Simulation summary

Q: What does DFT (LDA) give for BaCaTi₂O₆ (space group No. 123)?
A: The unit cell dimension a is 3.872 angstrom, the c is 7.725 angstrom, the mass density is 5.291 g/cm³, the mean distance to the closest neighbouring atom is 2.075 angstrom and the avg. distance from Ca to its 12 NNs is 2.686 angstrom.

Q: What does DFT-PBEsol give for the point defect As(Ge) in GeSi₄C (space group No. 156) (1 in every 4, with -2% equibiaxial strain parallel to (0001) in the ordered crystal's frame)?
A: The substitution energy E_sub is -0.06 eV.

Q: What does DFT-PBE give for the (100) surface of HfSiTe (space group P4/nmm) (5.5 Å film)?
A: The specific surface energy is 1.41 J m⁻².

Task: estimate the DFT-PBEsol result for the (100) ordered W₀.₅Mo₀.₅Si₂ surface (space group No. 12) (t_film = 4.0 Å).
Answer: mean distance to the closest neighbouring atom 2.509 angstrom, film thickness (nucleus to nucleus) 2.294 angstrom and shortest interatomic distance 2.483 angstrom